Computed values

- otherwise clean Si(001)-2×1, with its top layer of Ge, reaction SiHCl2* → SiHCl* + Cl* (decomposition of an adsorbed fragment; the group's Cl moves to a surface Ge atom that is three or more bonds from its site, and its Si atom bonds to a surface Ge atom that is two bonds from its site) at the two atoms of one dimer (Ge-SiHCl2 and Ge-H), 2.36 nm² cell: transition-state theory on RPBE//r2SCAN+rVV10 (remark: r2SCAN+rVV10 missed its lab check on barriers; a state with two lone dangling bonds may have a lower, spin-polarized form) log10 of the rate constant of crossing the barrier in s⁻¹ (400 °C) 4.2, log10 of the rate constant of crossing the barrier in s⁻¹ (600 °C) 6.0, log10 of the rate constant of crossing the barrier in s⁻¹ (800 °C) 7.2, log10 of the rate constant of crossing the barrier in s⁻¹ (1000 °C) 8.0
- hydroxylated β-Ga2O3 substrate, (010) face, OH site density 5.8 nm^-2 (terminal) and 5.8 nm^-2 (bridging), reaction O-GaMe2* + O → O-GaMe(CH2)* + OH (hydrogen abstraction by a radical; following O-H* + GaMe3 → O-GaMe2* + CH4; the grafted Ga is bonded to one O and one OH of the surface), A = 1.37 nm² per surface cell: transition-state theory on r2SCAN+rVV10 (remark: not checked against measurements; a spin crossing wasn't calculated) log10 of the rate constant of crossing the barrier in s⁻¹ (from the adsorbed state, 100 °C) 11.7, log10 of the rate constant of crossing the barrier in s⁻¹ (from the adsorbed state, 200 °C) 11.8, log10 of the rate constant of crossing the barrier in s⁻¹ (from the adsorbed state, 300 °C) 12.0, log10 of the rate constant of crossing the barrier in s⁻¹ (from the adsorbed state, 400 °C) 12.0
- β-Si3N4 (0001) surface with NH2 and NH densities of 6.0 and 6.0 nm⁻², respectively, reaction Hf-N-H* + Ti(NMe2)4 → Hf-N-Ti(NMe2)3* + HNMe2 (next cycle's ligand exchange; following N-H* + HfCl4 → N-HfCl3* + HCl and then N-HfCl3* + NH3 → N-HfCl2(NH2)* + HCl and then N-HfCl2(NH2)* + NH3 → N-HfCl(NH2)2* + HCl and then N-HfCl(NH2)2* + NH3 → N-Hf(NH2)3* + HCl; the grafted Hf is bonded to one N and two NH2 of the surface), A = 1.50 nm² per surface cell: transition-state theory on rev-vdW-DF2//r2SCAN+rVV10 (remark: r2SCAN+rVV10 missed its lab check on barriers) log10 of the rate constant of crossing the barrier in s⁻¹ (from the adsorbed state, 100 °C) 4.3, log10 of the rate constant of crossing the barrier in s⁻¹ (from the adsorbed state, 200 °C) 5.8, log10 of the rate constant of crossing the barrier in s⁻¹ (from the adsorbed state, 300 °C) 6.8, log10 of the rate constant of crossing the barrier in s⁻¹ (from the adsorbed state, 400 °C) 7.5
- Si(001) 2×1 surface, H-terminated away from the reaction site, with one Ga atom immediately beneath the site, reaction Ge2H6(g) → GeH3* + GeH3* (dissociative adsorption) at the two atoms of one dimer (bare Si and bare Si), A = 2.36 nm² per surface cell: transition-state theory on HSE06-D3(BJ)//r2SCAN+rVV10 (remark: r2SCAN+rVV10 missed its lab check on barriers) log10 of the rate constant of crossing the barrier in s⁻¹ (from the adsorbed state, 800 °C) 10.4, log10 of the rate constant of crossing the barrier in s⁻¹ (from the adsorbed state, 1000 °C) 10.8
- H-terminated Si(001)-(2×1) except at the reaction site, reaction GeH3* + H* → GeH2* + H2(g) (elimination from an adsorbed fragment; the group's H leaves with the other site's H) at neighbouring atoms of two dimers in one row (Si-GeH3 and Si-H), A = 2.36 nm² per surface cell: transition-state theory on HSE06-D3(BJ)//r2SCAN+rVV10 (remark: not checked against measurements) log10 of the rate constant of crossing the barrier in s⁻¹ (400 °C) -7.7, log10 of the rate constant of crossing the barrier in s⁻¹ (600 °C) -2.9, log10 of the rate constant of crossing the barrier in s⁻¹ (800 °C) 0.1, log10 of the rate constant of crossing the barrier in s⁻¹ (1000 °C) 2.2
- otherwise H-covered 4H-SiC(000-1), reaction C2H5* → H* + C2H4(g) (β-hydride elimination; the group's β H atom goes to the C atom that bore the alkyl) at two neighbouring top atoms (C-C2H5 and C-H), A = 0.98 nm² per surface cell: transition-state theory on ωB97M-V//r2SCAN+rVV10 with a CCSD(T) cluster correction (remark: not checked against measurements; a lower path may exist) log10 of the rate constant of crossing the barrier in s⁻¹ (1100 °C) -0.6, log10 of the rate constant of crossing the barrier in s⁻¹ (1350 °C) 1.8, log10 of the rate constant of crossing the barrier in s⁻¹ (1600 °C) 3.6
- hydroxylated (101) surface of α-cristobalite SiO2 with 4.9 single silanol groups nm⁻², etch step (*CH2)2(*O)SiF + HF(g) + H2O(g) → (*CH2)(*O)SiF2 + *CH3 + H2O(g) (HF breaking the Si-C back bond, with H2O as the proton's relay; CH2 in place of two of the site's O neighbours), surface area of 1.63 nm² per cell: transition-state theory on RPBE//r2SCAN+rVV10 (remark: r2SCAN+rVV10 missed its lab check on barriers) log10 of the rate constant of crossing the barrier in s⁻¹ (from the adsorbed state, 25 °C) -29.5, log10 of the rate constant of crossing the barrier in s⁻¹ (from the adsorbed state, 250 °C) -11.8, log10 of the rate constant of crossing the barrier in s⁻¹ (from the adsorbed state, 600 °C) -2.3
- Ge(100)-(2×1), with one H on each dimer atom, etch step (*Ge)2(*GeH)GeH + HF(g) + NH3(g) → (*Ge)2(*GeH)GeF + H2(g) + NH3(g) (HF replacing H, with NH3 as the proton's relay), 1.28 nm² cell: transition-state theory on HSE06-D3(BJ)//r2SCAN+rVV10 with a CCSD(T) cluster correction (remark: r2SCAN+rVV10 missed its lab check on barriers) log10 of the rate constant of crossing the barrier in s⁻¹ (from the adsorbed state, 25 °C) -12.6, log10 of the rate constant of crossing the barrier in s⁻¹ (from the adsorbed state, 250 °C) -1.7, log10 of the rate constant of crossing the barrier in s⁻¹ (from the adsorbed state, 600 °C) 4.2
- chlorine-passivated silicon (001) 2×1 surface at +1.5% strain parallel to the surface, reaction Sn (second layer) + Si (top layer) → Sn (top layer) + Si (second layer) (direct exchange between the top two layers; the two bonded atoms swap places directly, with no adatom or vacancy to help), A = 2.44 nm² per surface cell: transition-state theory on r2SCAN+rVV10 (remark: not checked against measurements) log10 of the rate constant of crossing the barrier in s⁻¹ (400 °C) -11.4, log10 of the rate constant of crossing the barrier in s⁻¹ (600 °C) -5.7, log10 of the rate constant of crossing the barrier in s⁻¹ (800 °C) -2.1, log10 of the rate constant of crossing the barrier in s⁻¹ (1000 °C) 0.3
- In2O3 (bixbyite), (111) surface, no adsorbates, ligand transfer O* + SF4 → O-SF3* + F*, which hands F to a top In atom (originally bonded to 5 O), surface area of 1.78 nm² per cell: transition-state theory on r2SCAN+rVV10 (remark: not checked against measurements; a lower path may exist; the ligand ends on another atom) log10 of the rate constant of crossing the barrier in s⁻¹ (from the adsorbed state, 150 °C) 11.2, log10 of the rate constant of crossing the barrier in s⁻¹ (from the adsorbed state, 250 °C) 11.4, log10 of the rate constant of crossing the barrier in s⁻¹ (from the adsorbed state, 350 °C) 11.5
- bare GaAs(110) facet, reaction HfCl4 → HfCl3* + Cl* (dissociative adsorption), A = 1.35 nm² per surface cell: transition-state theory on ωB97M-V//r2SCAN+rVV10 (remark: r2SCAN+rVV10 missed its lab check on barriers) log10 of the rate constant of crossing the barrier in s⁻¹ (from the adsorbed state, 100 °C) 6.3, log10 of the rate constant of crossing the barrier in s⁻¹ (from the adsorbed state, 200 °C) 7.6, log10 of the rate constant of crossing the barrier in s⁻¹ (from the adsorbed state, 300 °C) 8.5, log10 of the rate constant of crossing the barrier in s⁻¹ (from the adsorbed state, 400 °C) 9.1
- H-terminated Ge(001)-(2×1) except at the reaction site, reaction Cl* + H* → HCl(g) (recombinative desorption) at the two atoms of one dimer (Ge-Cl and Sn-H), A = 2.56 nm² per surface cell: transition-state theory on HSE06-D3(BJ)//r2SCAN+rVV10 (remark: r2SCAN+rVV10 missed its lab check on barriers; the products lie above the transition state) log10 of the rate constant of crossing the barrier in s⁻¹ (300 °C) -0.7, log10 of the rate constant of crossing the barrier in s⁻¹ (400 °C) 1.4, log10 of the rate constant of crossing the barrier in s⁻¹ (500 °C) 2.9